Computed values

Task: estimate the DFT-r2SCAN result for polar o-phase HfO₂ with Ce replacing 12.5% of the cations plane by plane, in adjacent cation planes normal to its b axis (zero stress, Hf₂₈Ce₄O₆₄ supercell, homogeneous polarization switching via the tetragonal phase) (remark: not checked against measurements).
Answer: polarization reversal barrier 57.8 meV per formula unit, energy difference between the reversed and initial states at fixed dopant positions -0.1 meV per formula unit and Ps = ΔP/2 along the c axis 46.1 μC/cm2

Q: What does transition-state theory on r2SCAN-D4//PBE0-D3(BJ) give for the gas-phase reaction Rh(acac)3 + H2O → Rh(OH)(acac)2 + Hacac (acac: acetylacetonato) (remark: not checked against measurements; the saddle lies below the separated products; a lower saddle may have been missed; the barrier from the reactants' complex may be much higher)?
A: The log10 of the pseudo-first-order rate coefficient (s⁻¹) at 200 °C under 100 Pa of the co-reactant is -8.6, the log10 of the pseudo-first-order rate coefficient (s⁻¹) at 300 °C under 100 Pa of the co-reactant is -6.6 and the log10 of the pseudo-first-order rate coefficient (s⁻¹) at 400 °C under 100 Pa of the co-reactant is -5.1.

Q: What does optB88-vdW//r2SCAN+rVV10 give for the reaction O-H* + Hf(NO3)4 → O-Hf(NO3)3* + HNO3 on β-Si₃N₄(0001) surface terminated with 6.0 OH nm⁻² and 6.0 NH nm⁻² (in-plane cell area 1.50 nm²) (remark: not checked against measurements; the slab has a lower form)?
A: The E(adsorbed products) − E(separated reactants) is -0.78 eV, the energy of the separated products relative to the separated reactants is -0.13 eV, the reaction energy including product desorption, relative to the separated reactants, with the surface annealed is -0.28 eV and the desorption energy of the gaseous by-product is 0.65 eV.

Task: estimate the PBEsol on r2SCAN geometries result for W on Cu's site in CuAl2 in I4/mcm (rich limits set by the pure elements or spontaneous vacancies, ignoring other compounds) (remark: not checked against measurements).
Answer: solution energy of W under Cu-rich conditions, relative to bulk W 1.78 eV and solution energy of W under Al-rich conditions, relative to bulk W 1.26 eV

Q: What does LAK give for RhTaTe₄ in Pmn2₁, no. 31 (relaxed using the r2SCAN functional, a the shortest axis and c the longest) (remark: without dispersion, so weakly bound layers or chains may lie too far apart; its Fermi surface is small, so slight doping could change this greatly)?
A: The product of bulk resistivity and electron mean free path for current along a, with constant mean free path is 100 ×10⁻¹⁶ Ω m², the ρλ along the b axis at constant λ is 640 ×10⁻¹⁶ Ω m², the (ρ₀λ)_c, constant mean free path is 489 ×10⁻¹⁶ Ω m² and the ρλ (constant λ, from direction-averaged σ) is 221 ×10⁻¹⁶ Ω m².

Q: What does ωB97X-D3(BJ) give for gaseous ZnMe(NSi2H6) (name: (disilylamido)(methyl)zinc)?
A: The Zn partial atomic charge (Hirshfeld) is 0.56 e, the methyl ligand charge (Hirshfeld) is -0.19 e and the Hirshfeld charge on the disilylamido ligand is -0.36 e.

Q: What does r2SCAN-D4//ωB97X-D3(BJ) give for the pre-reactive complex for HfCl₄ + Si(OOH)(OSiH₃)₃ → Hf(OOSi(OSiH₃)₃)Cl₃ + HCl (gas phase) (singlet; second reactant: a molecular model of a hydroperoxide; surface modeled: silica) (remark: not checked against measurements)?
A: The enthalpy relative to the separated reactants at 298 K is -72.0 kJ/mol.

Q: What does transition-state theory on r2SCAN+rVV10 give for tricarbonyl(trimethylenemethane)ruthenium adsorbed on a full inhibitor layer of (dimethylamino)trimethylsilane (bound by SiMe3(NMe2) + H* → SiC3H9* + C2H7N; 2.8 per nm²) on a-SiO₂ with a surface OH coverage of 4.1 per nm² (in-plane cell area 1.45 nm²) (remark: not checked against measurements; one patch of a glass that a learned potential made; the slab has a lower form; with estimated vibrations)?
A: The log10 of the molecular desorption rate constant in s⁻¹ at 150 °C is 12.6.